Compound; Space group; System; Functional; Calculated bandgap energy [eV]
1T-SiTe2; P-3m1; +1.2% biaxial strain in the (0001) plane; r2SCAN+rVV10; 0.00
Au2Zn; I4/mmm; -; WC; 0.00